First-principles data

crystal & symmetry & case & theory & remark & result \\
\hline
quartz (SiO$_{2}$) & P3$_{2}$21, #154 & V$_{\mathrm{Si}}$–H$_{\mathrm{i}}$, minimum-energy configuration at every charge state & HSEsol & depends on the cell's size; not checked against measurements & relaxation volume ΔV$_{rel}$ of the 0 charge state -4.0 Å³ \\
TaN & P-62m & interstitial Br, most stable site, Br takes a site of N and pushes that atom out, Br next to 5 Ta and 4 N, host N displaced off the lattice sites & r2SCAN meta-GGA & rough, from a coarse k-mesh & V$_{rel}$ 21.5 Å³ \\